With r2SCAN+rVV10 with HSE06 band edges, we obtain for Fm-3m Na2S(111) on R-3m NaLuS2(10-14), fit 2 an Ev(Na2S) - Ev(NaLuS2) of -0.193 eV and an Ec(Na2S) - Ec(NaLuS2) of 0.145 eV.

Calculations on ScAl3N4 (010) [wurtzite (11-20)]/molybdenum diselenide (0001) with r2SCAN+rVV10 with HSE06 band edges yield an Ev(ScAl3N4) - Ev(MoSe2) of -0.846 eV and an Ec(ScAl3N4) - Ec(MoSe2) of 2.79 eV.

With r2SCAN+rVV10 with HSE06 band edges, we obtain for gallium antimonide (110)/indium phosphide (110) an Ev(GaSb) - Ev(InP) of 1.08 eV and an Ec(GaSb) - Ec(InP) of 0.311 eV.

Calculations on nickel monoaluminide (110)/alumina (01−12) (corundum structure) with r2SCAN+rVV10 yield an interfacial spacing d of 1.99 Å.